formula  system  theory  remark  result
hydroxylated monoclinic HfO2(001) with 7.6 μ-OH per nm², after adsorbing 1.9 HCl/nm²  reaction HCl(g) → HCl(surface, split or whole), surface area of 1.05 nm² per cell  rev-vdW-DF2//r²SCAN+rVV10  not checked against measurements  integral reaction energy at this coverage, averaged from zero coverage -1.47 eV; average reaction energy from 0.9 per nm² to this coverage -1.51 eV
I/Cu(111) with 6.1 I atoms nm⁻² adsorbed on the originally clean surface  reaction I(g) → I(surface), surface area of 0.66 nm² per cell  rev-vdW-DF2//r²SCAN+rVV10  r2SCAN+rVV10 missed its lab check  integral reaction energy at this coverage, averaged from zero coverage -2.84 eV
Si(110), with one H on each top Si atom, after replacing 7.2 H per nm² by Cl  reaction H(surface) + 1/2 Cl2(g) → Cl(surface) + 1/2 H2(g), 1.25 nm² cell  RPBE//r²SCAN+rVV10  r2SCAN+rVV10 missed its lab check on metals  integral reaction energy at this coverage, averaged from zero coverage -1.29 eV